| Crystal | Theory | Interface separation energy [J/m2] | Closest atomic contact across the interface [Å] | Work function of MoC minus that of Al [eV] |
|---|---|---|---|---|
| P-6m2 MoC(10-10) on Fm-3m Al(111) | r2SCAN+rVV10 | 3.79 | 1.99 | 1.28 |